DFT results

Crystal	Symmetry	Functional	Result
Ga3Pt12Fe	P4/mmm	r2SCAN meta-GGA	magnitude of the Fe spin magnetic moment with spin-orbit coupling 3.62 μ_B
PuMnTlS3	P2_1/m	r2SCAN+rVV10	magnitude of the Mn spin magnetic moment with spin-orbit coupling 3.94 μ_B; magnitude of the Pu spin magnetic moment with spin-orbit coupling 4.46 μ_B
KPaPuS4	Imma	r2SCAN+rVV10	magnitude of the Pa spin magnetic moment with spin-orbit coupling 0.85 μ_B; magnitude of the Pu spin magnetic moment with spin-orbit coupling 4.58 μ_B; total spin magnetic moment with spin-orbit coupling 5.78 μB per formula unit
Np3SrRb4O12	Im-3m	r2SCAN+U	magnitude of the Np spin magnetic moment with spin-orbit coupling 0.90 μ_B
PuIn2FeO8	Cmmm	r2SCAN+U	magnitude of the Fe spin magnetic moment with spin-orbit coupling 3.89 μ_B; magnitude of the Pu spin magnetic moment with spin-orbit coupling 1.19 μ_B
Li2NiSnP2O8	P2_1/m	r2SCAN+U	magnitude of the Ni spin magnetic moment with spin-orbit coupling 1.73 μ_B
Hg2Co2O2(SO4)2·H2O	Pbcm	r2SCAN+U	magnitude of the Co spin magnetic moment with spin-orbit coupling 2.62 μ_B
Nb3PuBa4O12	Im-3m	r2SCAN+U	magnitude of the Pu spin magnetic moment with spin-orbit coupling 3.94 μ_B
CrBaTeO6	C2	r2SCAN meta-GGA	magnitude of the Cr spin magnetic moment with spin-orbit coupling 1.64 μ_B
K2TlRuCl6	P-1	r2SCAN+rVV10	magnitude of the Ru spin magnetic moment with spin-orbit coupling 0.70 μ_B
PdZnHgF6	P-31c	r2SCAN meta-GGA	magnitude of the Pd spin magnetic moment with spin-orbit coupling 1.41 μ_B
RuAgTl2Cl6	C2/m	r2SCAN+rVV10	magnitude of the Ru spin magnetic moment with spin-orbit coupling 0.71 μ_B
CrSc2SbO8	Cmmm	r2SCAN+U	magnitude of the Cr spin magnetic moment with spin-orbit coupling 1.06 μ_B; total spin magnetic moment with spin-orbit coupling 1.00 μB per formula unit
Ni5PdPt4	P4/mmm	r2SCAN meta-GGA	magnitude of the Ni spin magnetic moment with spin-orbit coupling 0.93 μ_B; magnitude of the Pd spin magnetic moment with spin-orbit coupling 0.35 μ_B; magnitude of the Pt spin magnetic moment with spin-orbit coupling 0.38 μ_B; total spin magnetic moment with spin-orbit coupling 6.08 μB per formula unit
PaAc3Cs3S8	R-3m	r2SCAN+rVV10	magnitude of the Pa spin magnetic moment with spin-orbit coupling 0.84 μ_B; total spin magnetic moment with spin-orbit coupling 0.93 μB per formula unit
RbWO8P2	P2_1/c	r2SCAN+U	magnitude of the W spin magnetic moment with spin-orbit coupling 0.34 μ_B; total spin magnetic moment with spin-orbit coupling 0.98 μB per formula unit
NiICl4	C2/c	r2SCAN+U+rVV10	magnitude of the Ni spin magnetic moment with spin-orbit coupling 1.59 μ_B; magnitude of the I spin magnetic moment with spin-orbit coupling 0.21 μ_B; total spin magnetic moment with spin-orbit coupling 1.15 μB per formula unit
Ba5Pt2O11	C2/c	r2SCAN meta-GGA	magnitude of the Pt spin magnetic moment with spin-orbit coupling 0.00 μ_B; magnitude of the O spin magnetic moment with spin-orbit coupling 0.00 μ_B
Ir3Rh3Cr2	Pmmm	r2SCAN meta-GGA	magnitude of the Cr spin magnetic moment with spin-orbit coupling 2.45 μ_B; magnitude of the Rh spin magnetic moment with spin-orbit coupling 0.34 μ_B; magnitude of the Ir spin magnetic moment with spin-orbit coupling 0.36 μ_B; total spin magnetic moment with spin-orbit coupling 2.86 μB per formula unit
NpScKCl6	C2/c	r2SCAN+U	magnitude of the Sc spin magnetic moment with spin-orbit coupling 0.49 μ_B; magnitude of the Np spin magnetic moment with spin-orbit coupling 3.68 μ_B; total spin magnetic moment with spin-orbit coupling 4.88 μB per formula unit
Pd2Pt3Ag	P-3m1	r2SCAN meta-GGA	magnitude of the Pd spin magnetic moment with spin-orbit coupling 0.00 μ_B; magnitude of the Pt spin magnetic moment with spin-orbit coupling 0.00 μ_B; total spin magnetic moment with spin-orbit coupling 0.00 μB per formula unit
IrCo3Fe4	P4/mmm	r2SCAN meta-GGA	magnitude of the Fe spin magnetic moment with spin-orbit coupling 3.16 μ_B; magnitude of the Co spin magnetic moment with spin-orbit coupling 1.99 μ_B; magnitude of the Ir spin magnetic moment with spin-orbit coupling 0.87 μ_B; total spin magnetic moment with spin-orbit coupling 18.74 μB per formula unit
PtPd8Fe2	Immm	r2SCAN meta-GGA	magnitude of the Fe spin magnetic moment with spin-orbit coupling 3.55 μ_B; magnitude of the Pt spin magnetic moment with spin-orbit coupling 0.26 μ_B; total spin magnetic moment with spin-orbit coupling 9.50 μB per formula unit
Cs2Pa2NpSe6	C2/m	r2SCAN+rVV10	magnitude of the Pa spin magnetic moment with spin-orbit coupling 1.09 μ_B; magnitude of the Np spin magnetic moment with spin-orbit coupling 3.54 μ_B
Pu2NaRb3O9	P-3m1	r2SCAN+U	magnitude of the Pu spin magnetic moment with spin-orbit coupling 1.20 μ_B
Ir3NiLa2Ge4	P-4m2	r2SCAN meta-GGA	magnitude of the Ni spin magnetic moment with spin-orbit coupling 0.45 μ_B
Cs2VI6	R-3m	r2SCAN+U+rVV10	magnitude of the V spin magnetic moment with spin-orbit coupling 1.97 μ_B
AmCaLi6O6	P-31c	r2SCAN meta-GGA	magnitude of the Am spin magnetic moment with spin-orbit coupling 4.47 μ_B; total spin magnetic moment with spin-orbit coupling 4.86 μB per formula unit
TaNb2Ru3	Pmma	r2SCAN meta-GGA	magnitude of the Nb spin magnetic moment with spin-orbit coupling 0.24 μ_B
ReCaRa2O6	Fm-3m	r2SCAN meta-GGA	magnitude of the Re spin magnetic moment with spin-orbit coupling 0.44 μ_B; total spin magnetic moment with spin-orbit coupling 0.96 μB per formula unit
PuCaSr2O6	P2_1/c	r2SCAN meta-GGA	magnitude of the Pu spin magnetic moment with spin-orbit coupling 1.84 μ_B; total spin magnetic moment with spin-orbit coupling 1.87 μB per formula unit
CuCm2O4	I4/mmm	r2SCAN meta-GGA	magnitude of the Cu spin magnetic moment with spin-orbit coupling 0.37 μ_B; magnitude of the Cm spin magnetic moment with spin-orbit coupling 6.12 μ_B